Computed values

self-trapped holes (a peroxide at charge +2) in amorphous Ga-Zn oxide (Ga:Zn = 5:1) (residing within a few Å of oxygen at the upper edge of the valence band, initially bound to gallium at 1.82, 1.86 and 1.92 Å, E_F at the bottom of the conduction band, relative to the film without defects) was studied in DFT (r2SCAN) (remark: a learned potential made the glass; not checked against measurements, and a related check on crystals missed; one site in one model; the holes would rather be in the valence band), where its formation energy of the defect in the +2 charge state equals 4.78 eV.
An N atom (in C9H17N2Zr; bonded to 2 C and Zr, and to Hf of the surface) of the adsorbed product of the step O-H* + ZrCp(NMe2)3 → O-Zr(C5H5)(NMe2)2* + HNMe2 on amorphous HfO2 with 6.7 OH per nm² (coverage 0.84 per nm²) was studied in PBEsol ΔSCF on r2SCAN+rVV10 geometries (remark: its lab check passed, but had no case like this; one small patch, and a learned potential made the glass; the product may have lower forms), where its E_B(N 1s) (adsorbate-free surface E_vac = 0, calibrated to one experimental line) equals 402.43 eV.
Within DFT (r2SCAN), an O atom (neighbours Ga at 1.86 Å (which has 4 O), Zn at 1.93 Å (4 O), Zn at 2.10 Å (4 O), Ga at 2.14 Å (3 O); 2.77 Å from the defect) at an O vacancy holding one H (charge -1; as H on metal; the missing O was bonded to 3 Ga; nearest metals Ga at 1.5 Å, Ga at 1.9 Å, Ga at 2.0 Å, Zn at 2.5 Å and Zn at 3.4 Å) in amorphous gallium zinc oxide with an atomic Ga:Zn ratio of 1:2 (remark: not checked against measurements; a learned potential made the glass; it may ionize in a larger cell; metals trap two of the electrons, and in HSE06 such forms are almost never as stable as charge +1; without the cell's charged background, about 0.2 eV higher per unit of positive charge; with the core hole its sign may differ) is found to have an O 1s binding energy shift in the initial-state approximation, relative to the O mean in the pristine film of -0.31 eV and an initial-state ΔBE(O 1s) vs. the same atom without the defect of -0.49 eV.
Within r2SCAN+rVV10, layered hexagonal (held flat) AlN with Ga on 4.17% of the cation sites and La on 4.17% of the cation sites (stress-free, one quasi-random Al44Ga2La2N48 cell) is found to have an average Bader charge per Al atom of 2.52 e, an average Bader charge per Ga atom of 1.70 e, an average Bader charge per La atom of 1.77 e and an average Bader charge per N atom of -2.45 e.
interstitial Cl in amorphous In-Ga-Zn oxide (In:Ga:Zn = 2:2:1) (at a site where it rests at charge -1 as a chloride ion, with Cl bonded to In at 2.54 Å, Fermi level at the conduction band minimum, against ½Cl2) was studied in HSE06 (relaxed in HSE06) (remark: a learned potential made the glass; not checked against measurements; one site in one model; includes a lasting rearrangement of the glass), where its formation energy of the defect in the -1 charge state equals -1.48 eV.
rock salt-type GaN:Li,Ti (12.5% Li, 25% Ti, relative to all cations) (fully relaxed, single Ga30Ti12Li6N48 SQS) was studied in r2SCAN+rVV10, where its effective coordination number (ECN) of N equals 5.7 and its mean interatomic distance from N to its bonded neighbors equals 2.095 Å.
Within r2SCAN+rVV10, a C atom (in C6H17HfN2O; bonded to 3 H and C; one of 2 alike) of the adsorbed product of the step O-Hf(NEtMe)3* + H2O → O-Hf(NEtMe)2(OH)* + HNEtMe (earlier: Hf(NEtMe)4 binds at O-H and loses NEtMe as HNEtMe) on hydroxylated (001) face of monoclinic-phase ZrO2 bearing 7.5 bridging OH groups per square nanometer (0.93 nm⁻² coverage) (remark: the product may have lower forms) is found to have a C–H bond length of 1.09 Å, a r(C-C) of 1.53 Å and a vertical offset Δz from the highest non-H atom of the pre-adsorption surface of 2.6 Å.
rock-salt MgO with 4 Zn for Mg in 16 formula units (one quasi-random cell, stress-free, space group Fmm2, pseudocubic axes a ≤ b ≤ c, single domain at 0 K and fixed strain) was studied in DFT (PBEsol) (remark: not checked against measurements; r2SCAN+rVV10 misses the rise in permittivity seen in real (Be,Mg)O films), where its relative permittivity ε_r in the c direction from the D–E chord between ±1 MV/cm equals 12.8, its induced polarization ΔP_c (E ∥ c, 1 MV/cm) equals 1.05 μC/cm² and its energy-storage density W at E = 1 MV/cm (E ∥ c) equals 0.52 J/cm³.
Within DFT (r2SCAN), an ordered alloy with Sb on 1 of 16 Mo sites in molybdenum (Mo) [Im-3m, #229] (Mo15Sb cell in Pm-3m, no net charge, uniaxial-stress tension in [100], other stress components zero) is found to have a transverse strain ε_[010] under an applied tensile strain of 1% of -0.3 %, a transverse strain ε_[010] under an applied tensile strain of 2.5% of -0.7 %, a transverse strain ε_[010] under an applied tensile strain of 5% of -1.4 %, a transverse strain ε_[010] under an applied tensile strain of 7.5% of -2.1 %, a transverse strain ε_[010] under an applied tensile strain of 10% of -2.9 % and a transverse strain ε_[010] under an applied tensile strain of 12.5% of -3.7 %.
Within HSE06 on r2SCAN geometries, an O atom (bonded to 4 In at 2.13 to 2.20 Å) in amorphous indium gallium oxide with an atomic In:Ga ratio of 3:1 (quenched, defect-free, sample ID 7) (remark: such values missed their lab check; a learned potential made the glass; the sign means little, as η is near 1) is found to have a NQCC C_Q for ¹⁷O of 1.20 MHz.
interstitial H near the a-Y2O3/a-SiO2 interface (on the a-Y2O3 side, 3.8 Å from interface 1, bonds: 1 O at charge +2, 3 Y at charge -1) was studied in hybrid DFT (HSE06) (remark: one site in one model; a metastable level; includes a wider rearrangement of the stack; the H stays a proton, with its electrons on the stack's own atoms; not converged with the cell's size; its depth differs with its charge; this method missed its lab check; includes rebonding), where its vertical charge transition level above the VBM of amorphous Y2O3 (charge 0 → -1) equals 5.50 eV, its lattice relaxation energy following the vertical 0 → -1 transition equals 3.21 eV, its vertical charge transition level above the VBM of amorphous Y2O3 (charge -1 → 0) equals -0.14 eV, its lattice relaxation energy following the vertical -1 → 0 transition equals 2.43 eV and its 1D configuration coordinate offset ΔQ, charge states 0/-1 equals 15.1 amu^½ Å.
Within r2SCAN ΔSCF on HSE06 geometries, an O atom (bonded to 1 Si at 1.60 Å and 1 In at 2.15 Å with an angle of 130°; 4.0 Å from the defect's centre; 0.5 Å into the amorphous SiO2 from the interface) at an O vacancy with 2 N in place of 2 O beside it (charge 0; 1.3 Å into the amorphous InGaZnO4 from the interface) in a stack of amorphous InGaZnO4 with an amorphous SiO2 overlayer (model #2) (remark: atoms' shifts narrowly missed their lab check; one small model of the interface; includes a wider rearrangement of the stack; atoms move off their sites; includes this model's interface dipole) is found to have an O 1s BE shift (reference: mean peak position inside the amorphous InGaZnO4, defect absent) of 0.75 eV.
A neutral N atom on Ge's site in H-covered Ge(001)-2×1 (1.28 nm² cell) was studied in rev-vdW-DF2//r2SCAN+rVV10 (remark: r2SCAN+rVV10 missed its lab check; may include the trapping of the dopant's carrier), where its segregation energy from layer 9 to the surface layer, negative if favorable equals -1.39 eV, its layer-9-to-layer-3 segregation energy, beneath-dimer-row position, negative values favour segregation equals -0.51 eV, its energy of the atom in the fourth layer under a dimer row relative to the ninth layer equals -0.27 eV, its sixth-layer segregation energy, referenced to the ninth layer, negative if favourable equals -0.03 eV and its ΔE_seg(9→1), site H lost to the gas phase as ½ H2, negative = favourable equals -1.00 eV.
the gas-phase dissociative ionization e⁻ + MoCl5(OSiMe3) → MoCl5 + OSiMe3⁺ (rearranged) + 2 e⁻ was studied in r2SCAN-D4//ωB97X-D3(BJ) (remark: not checked against measurements), where its 0 K thermochemical threshold energy equals 8.90 eV.
the reactant adduct in the vapor-phase ligand-exchange step ReCl5 + AlI3 → ReCl4I + AlClI2 (triplet multiplicity) was studied in ωB97X-D3(BJ), where its rhenium–chlorine distance for the bond that the reaction cleaves equals 2.41 Å, its Mayer bond order of the Re–Cl bond broken in the reaction equals 0.66, its aluminum–iodine distance for the bond that the reaction cleaves equals 2.47 Å, its Mayer bond order of the Al–I bond broken in the reaction equals 1.11, its d(Re–I) for the bond formed by the reaction equals 4.19 Å and its Mayer bond order of the new Re–I bond made by the reaction equals 0.06.
Within DD-PBE0 on r2SCAN+rVV10 geometries, perovskite SrTiO3 with 6 Sr replaced by Ca and 6 Ti by Hf in a supercell of 8 formula units (SQS, no configurational averaging, zero stress, space group: P1) (remark: not checked against measurements) is found to have a calculated energy band gap of 5.21 eV.
A Zn atom (bonded to 5 O; 3.50 Å from the defect) at an O vacancy holding one H (charge -1; as H on metal; the missing O was bonded to 3 In; nearest metals In at 1.4 Å, In at 2.2 Å, In at 2.6 Å, In at 3.6 Å and Ga at 3.8 Å) in amorphous In-Ga-Zn oxide (In:Ga:Zn = 4:1:1) was studied in DFT (r2SCAN) (remark: not checked against measurements; a learned potential made the glass; metals trap two of the electrons, and in HSE06 such forms are almost never as stable as charge +1; includes a lasting rearrangement of the glass; without the cell's charged background, about 0.2 eV higher per unit of positive charge; with the core hole its sign may differ), where its Zn 1s binding energy shift in the initial-state approximation, relative to the Zn mean in the pristine film equals -0.42 eV and its initial-state ΔBE(Zn 1s) vs. the same atom without the defect equals -0.30 eV.
Within DFT (PBEsol), the band of the Ti-Cl stretch of Cl bonded to Ti (one mode per cell) at the reacting site after the step TiCl4 → TiCl3* + Cl* on bare Rh(111) (1.0 nm² cell) (remark: such values missed their lab check in r2SCAN+rVV10; the product may have lower forms) is found to have a harm. freq. of 437 1/cm.
The band of the C-C stretch of CH3 bonded to C (mixed with the N-C stretch of CH2 bonded to C and N; the 3rd highest in wavenumber of 3 such; one mode per cell) at the reacting site after the step Hf(NEtMe)4 → Hf(NEtMe)3* + NEtMe* on Si3N4(0001) (β phase, clean surface) (1.5 nm² per periodic cell) was studied in rev-vdW-DF2 (remark: the product may have lower forms), where its ⟨d⟩ of the stretching bonds equals 1.531 Å.
Within DD-RSH-CAM, a Nb-for-Ga substitution in CuAu-ordered AlGaAs2 (ordered alloy) (remark: not converged with the cell's size; less sure for a partly filled d or f shell; a charge may not be stable) is found to have a (−1/0) acceptor level above the valence band of 2.00 eV and a (−1/0) acceptor level below the conduction band of 0.01 eV.
Nb substituted at the W position in non-crystalline W64B20N16 (sample mean, one value per site) was studied in RPBE on r2SCAN geometries (remark: not checked against measurements; a learned potential made the glass; sites were chosen for an easy hop of the host's atom), where its E_bind to an adjacent W vacancy (> 0 for attraction) equals 0.43 eV, its vacancy exchange barrier with a neighboring W vacancy equals 0.47 eV and its E_a(vacancy hop) − E_a(W self-hop), from barrier difference minus vacancy binding equals -0.72 eV.
Within G0W0@ωB97X-D3(BJ)//ωB97X-D3(BJ), gaseous YCl3(NMe3) (name: trichloro(trimethylamine)yttrium) (remark: not checked against measurements) is found to have a vertical ionization energy from occupied level 13 (counted from the HOMO, degenerate levels as one) of 23.6 eV, a vertical ionization energy from occupied level 14 (counted from the HOMO, degenerate levels as one) of 24.3 eV, a vertical ionization energy from occupied level 15 (counted from the HOMO, degenerate levels as one) of 30.2 eV and a vertical ionization energy from occupied level 16 (counted from the HOMO, degenerate levels as one) of 33.0 eV.
F on O's site next to W on Hf's site in HfZrO4 [Pc] (polar orthorhombic phase, Hf and Zr in alternate (001) planes, charge 0, spin 3/2, on the O site with 2 Hf and 1 Zr at a mean 2.11 Å, about C1 symmetry, nucleus: Zr with 7 O at 2.04 to 2.25 Å, 3.35 Å from the atom with the most spin) was studied in DD-PBE0 on HSE06 geometries (remark: hardly checked against measurements for such a metal; the isotropic part lacks core polarization), where its axial hyperfine parameter b of ⁹¹Zr (defined by A∥ = a + 2b) equals 0.31 MHz.
A Cd monovacancy in zinc blende cadmium telluride (net magnetization 0 μB (q = 0), 1 μB (q = -1)) was studied in hybrid DFT (HSE06) (remark: one charge is never the lowest (negative U)), where its mass-weighted lattice relaxation ΔQ between the 0 and -1 charge states equals 19.38 amu^½ Å and its largest atomic displacement between the 0 and -1 charge states equals 0.95 Å.
the transition state of the gas-phase ligand exchange Ni(EtCp)2 + AlCl3 → Ni(EtCp)Cl + Al(EtCp)Cl2 (triplet PES, step 1/2) was studied in ωB97X-D3(BJ), where its d(Al–C) for the bond formed by the reaction equals 2.10 Å and its Mayer bond order of the new Al–C bond made by the reaction equals 0.71.
Within HSE06 on r2SCAN+rVV10 geometries, a bilayer of HfSSe (S-Hf-Se from the bottom) on HfS2 in AbC BcA stacking (sites lettered from the bottom, anions in capitals, strained to a common lattice) (remark: not checked against measurements) is found to have a calculated energy band gap of 1.25 eV.
Within transition-state theory on RPBE//r2SCAN+rVV10, the reaction WF6 → WF5* + F* (dissociative adsorption) on bare MgO(100) (1.41 nm² cell) (remark: r2SCAN+rVV10 missed its lab check on barriers) is found to have a common logarithm of the rate constant in s⁻¹ for the adsorbed reactant to cross the barrier at 100 °C of 2.4, a common logarithm of the rate constant in s⁻¹ for the adsorbed reactant to cross the barrier at 200 °C of 4.8, a common logarithm of the rate constant in s⁻¹ for the adsorbed reactant to cross the barrier at 300 °C of 6.3 and a common logarithm of the rate constant in s⁻¹ for the adsorbed reactant to cross the barrier at 400 °C of 7.4.
Within PBEsol ΔSCF on HSE06 geometries, a Si atom (bonded to 3 O at 1.59 to 1.61 Å and 1 F at 1.63 Å; bonded to the added F; 1.3 Å into the amorphous SiO2 from the interface) at an O vacancy with added 2 F (charge 0; 0.5 Å into the amorphous HfO2 from the interface) in a stack of a-HfO2/a-SiO2 stack (remark: atoms' shifts narrowly missed their lab check; one small model of the interface; includes a wider rearrangement of the stack; the frozen core made Si's shifts 12% too large in test molecules) is found to have a Si 2p core-level shift (CLS) referenced to the same atom in the defect-free cell of 1.16 eV, a Si 2p chemical shift due to initial-state effects, relative to the same atom in the defect-free system of 0.96 eV and a ΔE_B^final(Si 2p), screening term only, vs. the same atom without the defect of 0.20 eV.
The ligand transfer Cl* + SiI(CH3)3 → I* + SiCl(CH3)3, which hands I to a top Cu atom (originally bonded to 3 Cl) on (110) facet of CuCl (1.60 nm² slab cell) was studied in r2SCAN+rVV10 (remark: this method missed its lab check on barriers; the whole slab distorted, so it may not be the real surface), where its activation barrier relative to the adsorbed state equals 1.07 eV, its saddle-point energy relative to the separated reactants equals 0.31 eV, its reverse reaction barrier with the products still adsorbed equals 1.06 eV and its overall barrier including desorption (largest rise from any state to a later one) equals 1.07 eV.
Within DD-r2SCAN, a Be-for-Al substitution in wurtzite aluminum nitride (net magnetization 1 μB (q = 0), 0 μB (q = -1)) (remark: such values missed their lab check) is found to have an effective phonon energy at charge 0, 0/-1 configuration coordinate of 49 meV, a reorganization energy in charge state -1, from the optimized geometry of charge state 0 of 1.35 eV, a Huang–Rhys S of the final charge state -1 after a vertical transition at the geometry of charge state 0 of 20, an effective phonon energy at charge -1, 0/-1 configuration coordinate of 64 meV and a spectral width of the emission at T = 0 K (e⁻ capture, initial q = 0) of 0.57 eV.
The complex formed by a substitutional Zn dopant and an interstitial Co atom in diamond cubic silicon (charge -1, spin 1, about C3v symmetry, nucleus: Si with 4 Si at 2.35 to 2.36 Å, 4.6 Å from the atom with the most spin, mean of 3 alike) was studied in r2SCAN on HSE06 geometries (remark: the isotropic part lacks core polarization), where its ²⁹Si isotropic hf coupling (A_xx + A_yy + A_zz)/3 equals -4.55 MHz and its anisotropic HF interaction constant b for ²⁹Si (defined by A∥ = a + 2b) equals -0.61 MHz.
A Mn-for-Al substitution in AlGa7As8 [F-43m, #216] (ordered alloy, under the most favorable growth conditions for the defect, Δμ_Mn = -1.03 eV and Δμ_Al = -1.25 eV relative to the elemental phases) was studied in r2SCAN with HSE06 band edges (remark: not checked against measurements), where its energy of formation for net charge 0 with the electron chemical potential at the VBM equals 1.07 eV, its energy of formation for net charge -1 with the electron chemical potential at the VBM equals 1.35 eV and its formation energy (E_F = E_g/2) equals 0.61 eV.